Within RPBE, olivine-type Mg2GeSe4 is found to have a heat of formation of -0.79 eV/atom.